First-principles data

According to r2SCANh, rock-salt potassium chloride in Fm-3m has a stiffness matrix element C33 of 45.9 GPa, a stiffness matrix element C44 of 6.6 GPa and a stiffness matrix element C66 of 6.6 GPa. Experiment gives KCl (Fm-3m) a C44 of 6.2 GPa (rock-salt, single crystal, 293 K).
According to revPBE, rock-salt rubidium bromide has a frequency of the q = 0 transverse optical mode of 63.1 cm-1. Experiment gives it a zone-centre TO phonon of 88.02 cm⁻¹ (rock salt).
According to DFT-LDA, inverse Heusler Fe2CoSi has a Fe spin moment of 2.48 μ_B and a Co spin moment of 1.00 μ_B.
According to r²SCAN, AlB2-type scandium diboride has an a of 3.145 Å and a unit cell dimension c of 3.528 Å. In experiments on it, a = 3.148 Å (AlB2 type, X-ray powder diffraction).